Computed values

half-Heusler LiCdAs [F-43m] by r²SCAN => density 5.22 g/cm³, energy above competing phases -73 meV/atom, cohesive energy 2.43 eV/atom
TmCo2ScO6 [Pmc21] by PBE => density 7.23 g/cm³, energy above competing phases 47 meV/atom
Cs2PtCr2S4 [Fmmm, No. 69] by PBE => magnetic moment 0.00 μB per atom
bromosilane [Cmc2_1, No. 36] by HSE06 => calculated band gap 6.00 eV
Ba4S3Cl2 [Cmcm, No. 63] by r²SCAN => density 3.84 g/cm³, energy above competing phases 97 meV/atom, cohesive energy 4.68 eV/atom
Mn3IrC [Pm-3m, No. 221], double counting: fixed, kelvin: 600 by PBEsol+DMFT at 600 K with a fixed double counting, paramagnetic => paramagnet's gap by DMFT 0.0 eV, paramagnet's largest lasting local moment along one axis by DMFT 2.6 μB, largest instantaneous local moment along one axis by DMFT 3.01 μB
SmZn3 [R-3m, No. 166] by PBE => density 7.61 g/cm³, energy above competing phases 39 meV/atom, states at Fermi level 0.63 per eV per atom
LiCaYF6 [C2/c, No. 15] by HSE06 => calculated band gap 9.66 eV
Eu2PF2 [P-3m1, No. 164] by PBE => volume 20.1 Å³ per atom
Th(SO4)(SeO3) [Pmn2_1, No. 31] by r²SCAN => magnetic moment 0.00 μB per atom
Os2TlP2 [I4/mmm, No. 139] by r2SCAN+rVV10 => formation energy -0.08 eV per atom
BaPoO3 [R-3c] by r²SCAN => volume 17.0 Å³ per atom